{"formula": "scandium orthoniobate (ScNbO4)", "sg": "C2/c", "xc": "PET-OMat-S (machine-learned potential)", "bulk elastic modulus [GPa]": 149}
{"formula": "B5N3P2", "sg": "Imm2", "xc": "PET-OMAD-S (machine-learned potential)", "Debye temperature from elastic constants [K]": 1313}
{"formula": "AlGa2P3", "sg": "C2221", "xc": "r2SCAN", "crystallographic density D_x [g cm⁻³]": 3.525, "nearest-neighbor distance averaged over all atoms [angstrom]": 2.364, "unit-cell parameter a [angstrom]": 5.461, "lattice parameter b [angstrom]": 16.39, "cell parameter along the c axis [angstrom]": 5.462, "P-site bond length averaged over the 4 nearest neighbours [angstrom]": 2.365}
{"formula": "Ag2CdSiS4", "sg": "I-42m", "xc": "PBEsol", "modulus of rigidity (Hill average) [GPa]": 18.32, "polycrystalline Young's modulus (Hill) [GPa]": 50.48, "elastic modulus C11 [GPa]": 84.95, "elastic modulus C12 [GPa]": 61.90, "elastic modulus C13 [GPa]": 60.40}
{"formula": "moganite (SiO2)", "sg": "C2/c", "case": "+1.5% biaxial strain in the (010) plane", "xc": "HISS", "computed bandgap [eV]": 8.7, "experiment": "unstrained SiO2 (amorphous, fused silica): band gap 8.9 eV"}
{"formula": "Co3Mg4PtSb4", "sg": "P-43m", "xc": "PBEsol+DMFT", "largest paramagnetic-state d-shell local moment at long times [μ_B]": 0.397, "maximum instantaneous local moment of a d shell [μ_B]": 1.381, "quasiparticle mass renormalisation": 1.545}
{"formula": "S2SeZn3", "sg": "Imm2", "xc": "PBEsol", "formation energy [eV/atom]": -0.8}
{"formula": "AlCaGe2Sn", "sg": "Cm", "xc": "TM", "density of states N(E) averaged over approximately E_F ± 0.4 eV [states/eV per atom]": 0.234}